Calculated properties

Q: What does r²SCAN give for a defect pair of a Mg-for-Al substitution and a La-for-Al substitution in α-aluminum oxide in R3̄c (charge -1, atom: Al with 6 O at 1.79 to 1.99 Å, 2.8 Å from the defect)?
A: The Bader charge of Al (ground state) is 2.51 e and the change in the Bader charge of Al (from the perfect crystal) is 0.00 e.

Task: estimate the r²SCAN result for C on N's site next to Ti on Al's site in wurtzite AlN in P63mc (charge 0, atom: Al with 3 N at 1.90 to 1.91 Å and 1 C at 1.94 Å, 1.9 Å from the defect).
Answer: Bader charge of Al (ground state) 2.37 e and change in the Bader charge of Al (from the perfect crystal) -0.03 e